Within DFT-LDA, indium-doped wurtzite AlN (25% of cation sites) with dopants filling consecutive basal planes in turn (stress-free conditions, Al₃₆In₁₂N₄₈ computational cell, concerted polarization reversal of the whole cell via the layered hexagonal geometry) (remark: the same calculation in r2SCAN+rVV10 missed its lab check; real films switch at far lower fields) is found to have an Ec,int from the path's maximum slope, forward direction of 37.1 MV/cm and an intrinsic switching field from the maximum slope of the energy path, backward of 37.0 MV/cm.
polar orthorhombic (Pca21) ZrO2 with Ce on 6.25% of the cation sites ((111) film at -3% biaxial strain, one quasi-random Zr30Ce2O64 cell, uniform polarization reversal with oxygen crossing the cation planes, through Pbcm) was studied in DFT-LDA (remark: the same calculation in r2SCAN+rVV10 missed its lab check; real films switch at far lower fields), where its Ec,int from the path's maximum slope, forward direction equals 13.2 MV/cm and its intrinsic switching field from the maximum slope of the energy path, backward equals 12.3 MV/cm.
polar Pca2₁ HfO₂ with cation-site fractions of 12.5% Y and 12.5% Ta (stress-free, one SQS (Hf₂₄Y₄Ta₄O₆₄), homogeneous switching, polar layers become spacers and spacers become polar) was studied in DFT (PBEsol) (remark: the same calculation in r2SCAN+rVV10 missed its lab check; another path to the same state is lower; real films switch at far lower fields), where its Ec,int from the path's maximum slope, forward direction equals 12.4 MV/cm and its intrinsic switching field from the maximum slope of the energy path, backward equals 13.8 MV/cm.
silicon-doped ZrO₂ in the polar Pca2_1 phase, Si on 6.25% of cation sites (film orientation (001), biaxial strain -2%, one Zr₃₀Si₂O₆₄ SQS, switching path: uniform, via Pbcm, oxygen through the cation planes) was studied in r2SCAN+rVV10 (remark: this method missed its lab check; real films switch at far lower fields), where its Ec,int from the path's maximum slope, forward direction equals 25.6 MV/cm and its intrinsic switching field from the maximum slope of the energy path, backward equals 14.4 MV/cm.
Sc-substituted polar orthorhombic ZrO₂ with Sc on 6.25% of cation sites and 1.56% of the O sites vacant to compensate it (film orientation (001), biaxial strain +3%, one Zr₃₀Sc₂O₆₃ SQS, switching path: uniform, via Pbcm, oxygen through the cation planes) was studied in DFT-LDA (remark: the same calculation in r2SCAN+rVV10 missed its lab check; real films switch at far lower fields), where its Ec,int from the path's maximum slope, forward direction equals 13.7 MV/cm and its intrinsic switching field from the maximum slope of the energy path, backward equals 13.5 MV/cm.
Within r2SCAN+rVV10, polar orthorhombic (Pca21) ZrO2 with Sr on 3.12% of the cation sites and compensating vacancies on 1.56% of the O sites ((111) film at -1% biaxial strain, one quasi-random Zr31SrO63 cell, uniform polarization reversal through the tetragonal structure) (remark: this method missed its lab check; real films switch at far lower fields) is found to have an Ec,int from the path's maximum slope, forward direction of 8.5 MV/cm and an intrinsic switching field from the maximum slope of the energy path, backward of 4.7 MV/cm.
Within r2SCAN meta-GGA, wurtzite-type GaN with scandium substituted on 41.7% of the cation sites (film orientation (0001), biaxial strain +2%, one Ga₂₈Sc₂₀N₄₈ SQS, switching path: uniform, via layered hexagonal) (remark: the same calculation in r2SCAN+rVV10 missed its lab check; real films switch at far lower fields) is found to have an Ec,int from the path's maximum slope, forward direction of 15.4 MV/cm and an intrinsic switching field from the maximum slope of the energy path, backward of 15.5 MV/cm.
Within r2SCAN+rVV10, polar Pca2₁ ZrO₂ with cation-site fractions of 6.25% Y and 6.25% Ta (ε = 0% (biaxial), (001) film, Zr₂₈Y₂Ta₂O₆₄ SQS supercell, uniform P reversal, spacer and polar layers trading places) (remark: this method missed its lab check; real films switch at far lower fields) is found to have an Ec,int from the path's maximum slope, forward direction of 9.1 MV/cm and an intrinsic switching field from the maximum slope of the energy path, backward of 9.6 MV/cm.
Within r2SCAN+rVV10, polar orthorhombic (Pca21) ZrO2 with Sc on 3.12% of the cation sites and Ta on 3.12% of the cation sites (stress-free, one quasi-random Zr30ScTaO64 cell, uniform polarization reversal with oxygen crossing the cation planes, through Pbcm) (remark: this method missed its lab check; real films switch at far lower fields) is found to have an Ec,int from the path's maximum slope, forward direction of 13.8 MV/cm and an intrinsic switching field from the maximum slope of the energy path, backward of 13.8 MV/cm.
cerium-doped HfO₂ in the polar Pca2_1 phase, Ce on 6.25% of cation sites ((111) layer under equibiaxial strain of 0%, one Hf₃₀Ce₂O₆₄ special quasi-random cell, domain-wall-free polarization reversal through the tetragonal phase) was studied in r2SCAN+rVV10 (remark: this method missed its lab check; real films switch at far lower fields), where its Ec,int from the path's maximum slope, forward direction equals 16.7 MV/cm and its intrinsic switching field from the maximum slope of the energy path, backward equals 16.7 MV/cm.
Within DFT (PBEsol), wurtzite Ga0.75Sc0.25N with Lu on 4.17% of the cation sites (stress-free, one quasi-random Ga34Sc12Lu2N48 cell, uniform polarization reversal through the layered hexagonal structure) (remark: the same calculation in r2SCAN+rVV10 missed its lab check; real films switch at far lower fields) is found to have an Ec,int from the path's maximum slope, forward direction of 21.3 MV/cm and an intrinsic switching field from the maximum slope of the energy path, backward of 21.2 MV/cm.
polar orthorhombic (Pca21) HfO2 with Si on 6.25% of the cation sites ((001) film at -1% biaxial strain, one quasi-random Hf30Si2O64 cell, uniform polarization reversal through the tetragonal structure) was studied in DFT-LDA (remark: the same calculation in r2SCAN+rVV10 missed its lab check; the tetragonal structure is distorted; real films switch at far lower fields), where its Ec,int from the path's maximum slope, forward direction equals 13.9 MV/cm and its intrinsic switching field from the maximum slope of the energy path, backward equals 14.4 MV/cm.